First-principles data

- a regular In-O bond near the interface of amorphous SiO2 on amorphous InGaZnO4 (model 2), 0.4 Å into the amorphous SiO2 from interface 1, total charge 0, reaction: In-O + H2O → In-OH + H-O: r2SCAN+rVV10 (remark: one path at one site in one model; the bonds that change differ from those named; an end point may not be fully relaxed; the path dips below its end; the start differs between HSE06 and r2SCAN; not checked against measurements) energy of the final state relative to the initial state 1.33 eV
- threefold-coordinated N with a dangling bond (bonded to two Ga and one Al) near Si₃N₄/Al₀.₂₅Ga₀.₇₅N interfaces on polar Al₀.₂₅Ga₀.₇₅N faces, 0.9 Å into the Al0.25Ga0.75N from interface 2, the N face, (000-1), of Al0.25Ga0.75N against Si3N4, total charge 0, reaction: N• + H2 → N-H + H: HSE06 (remark: one path at one site in one model; the released atom ends up bonded, not free; an end point may not be fully relaxed; the path dips below its end; not checked against measurements) energy of the final state relative to the initial state -0.67 eV
- Si dangling bond backed by three C near the nitrided SiO₂/4H-SiC interface on the polar faces, 0.7 Å into the 4H-SiC from interface 1, the Si face, (0001), of 4H-SiC against nitrided SiO2, total charge 0, reaction: Si• + HF → Si-F + H: r2SCAN+rVV10 (remark: one path at one site in one model; the reactants have a lower arrangement; the products have a lower arrangement; not checked against measurements) energy of the final state relative to the initial state -0.11 eV
- Si dangling bond with three Si back-bonds near the SiO₂/Si₀.₇₅Ge₀.₂₅(001) interface, the Si₀.₇₅Ge₀.₂₅ strained to Si, 0.8 Å into the Si0.75Ge0.25 from interface 2, total charge -1, reaction: Si-H + H in a bond of the channel → bare Si + H2: HSE06 (remark: one path at one site in one model; the bonds that change differ from those named; the reactants have a lower arrangement; the products have a lower arrangement; this method missed its lab check) energy of the final state relative to the initial state 0.38 eV